With DFT (PBEsol), we obtain for ordered Sr₀.₅Ca₀.₅Se₃ (P-4, #81) a hole mass (harmonic mean over directions) of 1.748 m_e, a shear modulus (Hill average) of 26.00 GPa, a Young's modulus (Hill average) of 65.04 GPa, an elastic constant C11 of 73.75 GPa and an elastic constant C12 of 43.26 GPa. Calculations on ZnSrAsH (P3m1, #156) with MGGAC yield a hole mass (harmonic mean over directions) of 0.548 m_e.